DFT results

Crystal; Space group; Method; Average electron effective mass [m0]
ZnAlCl4; P-1; optB88-vdW; 0.70